HfSiC2 (space group P63mc), (11-20) surface, 6.6 Å film; DFT-LDA; electron affinity: 2.9 eV
ilmenite-type magnesium metastannate(0001), 4.7 Å thick; DFT-LDA; electron affinity: 2.6 eV
fluorite calcium fluoride(111), 15.7 Å thick; GGA-PBEsol; electron affinity: 1.3 eV
hafnium titanate(001) (space group P2₁), 5.0 Å thick; GGA-PBEsol; electron affinity: 2.0 eV